[PBEsol] CGeSi2 [Pmn2_1]: energy of formation = 0.15 eV per atom
[PET-OMAD-S+D3(BJ) (machine-learned potential)] B2InN4Y [Cm], (010)-oriented surface, 5.8-Å-thick slab: surface energy = 0.96 J/m²
[r2SCAN] cubic GaMn3 [Fm-3m], (110)-oriented surface, 4.0-Å-thick slab (remark: not the ground state; doubtful: the cells may be in different spin or electronic states, so their differences needn't come from the stated change): density of states within about 0.2 eV of the Fermi level = 0.641 states/eV per atom
[LDA] Mo2Si6W [C222], v_{Mo}[0] center, vs. pure elements, 36 atoms/cell: defect formation energy = 3.06 eV
[PBEsol] Hf2S2SeTe, two-dimensional (2D) nanosheet: electron affinity = 5.03 eV
[r2SCAN] VCl3 (vanadium(III) chloride), Mg_{V} center in a sheet, x_Mg = 25%: work function = 6.76 eV
[PBEsol] CdI2-type ferrous iodide: net moment = 1.33 μB per atom
[WC] Pb2SSe [P4/mmm] (remark: doubtful: it includes the strain energy of another functional's geometry): energy of mixing from PbSe and PbS in the Fm-3m structure = 13.04 meV/atom